Computed values

We ran r2SCAN meta-GGA on Ca2Pt7AlSi3 [I-4m2, tetragonal] and found that its E_f is -0.98 eV/atom.
We ran r2SCAN meta-GGA on CaZn6Ge2 [P4/mmm] and found that its E_f is -0.18 eV/atom.
When NaCaHgF6 [P42nm, tetragonal] is calculated with r2SCAN meta-GGA, the E_f is -2.59 eV/atom.
We ran r2SCAN meta-GGA on La8Co4In [C2/m, monoclinic] and found that its E_f is -0.06 eV/atom.
We ran r2SCAN meta-GGA on Cu6Au3Ga [P21/m, monoclinic] and found that its E_f is -0.05 eV/atom.
We ran r2SCAN+U on V2O4(OH) [C2/m] and found that its E_f is -2.11 eV/atom.
We ran r2SCAN meta-GGA on CaHfO3 [P4mm, tetragonal] and found that its E_f is -3.52 eV/atom. Experimentally, CaHfO3 (Pnma) has a formation enthalpy of -425.1 kcal/mol (298 K).
We ran r2SCAN+U on CaCrB3O7 [Cmme, orthorhombic] and found that its E_f is -2.83 eV/atom.